First-principles data

- cubic CuPtAgAl in F4̄3m, no. 216: LAK volume 15.4 Å³/atom